| Formula | Space group | Theory | Remark | Result |
|---|---|---|---|---|
| Sc$_{2}$TeS | P4/mmm | PBEsol | - | elastic Debye temperature 333.6 K |
| VMnFeZn | F$\bar{4}$3m | PBEsol | doubtful | bulk modulus 201 GPa |